{"formula": "trigonal Bi₂Sn₂Te₅", "sg": "No. 164", "case": "temperature: 300 K", "xc": "r²SCAN+rVV10", "κ_lat (a axis) [W/(m·K)]": 1.8, "lattice thermal conductivity along the b axis [W/(m·K)]": 1.8, "κL,c [W/(m·K)]": 0.66}
{"formula": "HfS2", "sg": "Fd-3m", "case": "at 300 K", "xc": "r²SCAN", "lattice contribution to the thermal conductivity [W/(m·K)]": 5.0, "monoisotopic lattice thermal conductivity [W/(m·K)]": 5.0, "polycrystalline lattice thermal conductivity (100 nm grain size) [W/(m·K)]": 2.7, "lattice thermal diffusivity [mm²/s]": 3.1, "constant-volume volumetric heat capacity ρc_v [MJ/(m³ K)]": 1.62, "heat-capacity-weighted anharmonic linewidth-to-frequency ratio in percent": 2.7}
{"formula": "rhombohedral SnP₂S₆", "sg": "No. 146", "case": "temperature: 300 K", "xc": "r²SCAN+rVV10", "κ_lat (a axis) [W/(m·K)]": 7.5, "lattice thermal conductivity along the b axis [W/(m·K)]": 7.5, "κL,c [W/(m·K)]": 1.5}
{"formula": "monoclinic Mn₂VSe₄", "sg": "No. 12", "case": "temperature: 600 K", "xc": "r²SCAN", "remark": "metallic, and in good metals electrons carry most of the heat; the lattice part leaves out scattering by electrons, so may be too high", "κ_lat (a axis) [W/(m·K)]": 1.2, "lattice thermal conductivity along the b axis [W/(m·K)]": 1.4, "κL,c [W/(m·K)]": 1.0}
{"formula": "Ca2VO3", "sg": "P-3m1", "case": "at 600 K", "xc": "r²SCAN+U", "lattice contribution to the thermal conductivity [W/(m·K)]": 12, "monoisotopic lattice thermal conductivity [W/(m·K)]": 12, "polycrystalline lattice thermal conductivity (100 nm grain size) [W/(m·K)]": 8.6, "lattice thermal diffusivity [mm²/s]": 3.6, "constant-volume volumetric heat capacity ρc_v [MJ/(m³ K)]": 3.20, "heat-capacity-weighted anharmonic linewidth-to-frequency ratio in percent": 2.2}
{"formula": "Ni3PtO2(BO3)2", "sg": "C2/m", "case": "at 600 K", "xc": "r²SCAN+U", "lattice contribution to the thermal conductivity [W/(m·K)]": 10, "monoisotopic lattice thermal conductivity [W/(m·K)]": 10, "polycrystalline lattice thermal conductivity (100 nm grain size) [W/(m·K)]": 6.9, "lattice thermal diffusivity [mm²/s]": 2.8, "constant-volume volumetric heat capacity ρc_v [MJ/(m³ K)]": 3.74, "heat-capacity-weighted anharmonic linewidth-to-frequency ratio in percent": 2.3}
{"formula": "barium tetragermanate-type BaSi₄O₉", "sg": "No. 150", "case": "temperature: 600 K", "xc": "r²SCAN", "κ_lat (a axis) [W/(m·K)]": 2.3, "lattice thermal conductivity along the b axis [W/(m·K)]": 2.3, "κL,c [W/(m·K)]": 6.4}
{"formula": "triclinic Ba₂Cu₂GaF₁₂", "sg": "No. 2", "case": "temperature: 300 K", "xc": "r²SCAN", "κ_lat (a axis) [W/(m·K)]": 1.8, "lattice thermal conductivity along the b axis [W/(m·K)]": 1.7, "κL,c [W/(m·K)]": 1.6}
{"formula": "rhombohedral K₂Ti(IO₃)₆", "sg": "No. 148", "case": "temperature: 300 K", "xc": "r²SCAN", "lattice contribution to the thermal conductivity [W/(m·K)]": 1.4, "monoisotopic lattice thermal conductivity [W/(m·K)]": 1.4, "polycrystalline lattice thermal conductivity (100 nm grain size) [W/(m·K)]": 1.2, "lattice thermal diffusivity [mm²/s]": 0.66, "constant-volume volumetric heat capacity ρc_v [MJ/(m³ K)]": 2.09, "heat-capacity-weighted anharmonic linewidth-to-frequency ratio in percent": 3.1}
{"formula": "Gd6MoO12", "sg": "R-3", "case": "at 600 K", "xc": "r²SCAN", "lattice contribution to the thermal conductivity [W/(m·K)]": 1.9, "monoisotopic lattice thermal conductivity [W/(m·K)]": 1.9, "polycrystalline lattice thermal conductivity (100 nm grain size) [W/(m·K)]": 1.6, "lattice thermal diffusivity [mm²/s]": 0.70, "constant-volume volumetric heat capacity ρc_v [MJ/(m³ K)]": 2.78, "heat-capacity-weighted anharmonic linewidth-to-frequency ratio in percent": 6.9}
{"formula": "tetragonal SrAu₂S₂", "sg": "No. 141", "case": "temperature: 300 K", "xc": "r²SCAN+rVV10", "lattice contribution to the thermal conductivity [W/(m·K)]": 1.9, "monoisotopic lattice thermal conductivity [W/(m·K)]": 1.9, "polycrystalline lattice thermal conductivity (100 nm grain size) [W/(m·K)]": 1.5, "lattice thermal diffusivity [mm²/s]": 1.2, "constant-volume volumetric heat capacity ρc_v [MJ/(m³ K)]": 1.63, "heat-capacity-weighted anharmonic linewidth-to-frequency ratio in percent": 2.4}
{"formula": "Ge2S3", "sg": "Pnma", "case": "at 300 K", "xc": "r²SCAN+rVV10", "lattice contribution to the thermal conductivity [W/(m·K)]": 3.3, "monoisotopic lattice thermal conductivity [W/(m·K)]": 3.4, "polycrystalline lattice thermal conductivity (100 nm grain size) [W/(m·K)]": 2.6, "lattice thermal diffusivity [mm²/s]": 1.8, "constant-volume volumetric heat capacity ρc_v [MJ/(m³ K)]": 1.82, "heat-capacity-weighted anharmonic linewidth-to-frequency ratio in percent": 2.6}
{"formula": "monoclinic CrPSe₂S₂", "sg": "No. 12", "case": "temperature: 300 K", "xc": "r²SCAN+rVV10", "lattice contribution to the thermal conductivity [W/(m·K)]": 7.5, "monoisotopic lattice thermal conductivity [W/(m·K)]": 7.7, "polycrystalline lattice thermal conductivity (100 nm grain size) [W/(m·K)]": 3.9, "lattice thermal diffusivity [mm²/s]": 4.5, "constant-volume volumetric heat capacity ρc_v [MJ/(m³ K)]": 1.66, "heat-capacity-weighted anharmonic linewidth-to-frequency ratio in percent": 0.68}
{"formula": "monoclinic Na₃Cd₂SbO₆", "sg": "No. 12", "case": "temperature: 300 K", "xc": "r²SCAN", "lattice contribution to the thermal conductivity [W/(m·K)]": 4.5, "monoisotopic lattice thermal conductivity [W/(m·K)]": 4.5, "polycrystalline lattice thermal conductivity (100 nm grain size) [W/(m·K)]": 2.9, "lattice thermal diffusivity [mm²/s]": 1.6, "constant-volume volumetric heat capacity ρc_v [MJ/(m³ K)]": 2.73, "heat-capacity-weighted anharmonic linewidth-to-frequency ratio in percent": 3.4}
{"formula": "tetragonal Cu₂InAlTe₄", "sg": "No. 82", "case": "temperature: 300 K", "xc": "r²SCAN+rVV10", "κ_lat (a axis) [W/(m·K)]": 8.5, "lattice thermal conductivity along the b axis [W/(m·K)]": 8.5, "κL,c [W/(m·K)]": 7.8}
{"formula": "trigonal SrMg₂Bi₂", "sg": "No. 164", "case": "temperature: 600 K", "xc": "r²SCAN+rVV10", "κ_lat (a axis) [W/(m·K)]": 2.6, "lattice thermal conductivity along the b axis [W/(m·K)]": 2.6, "κL,c [W/(m·K)]": 2.5}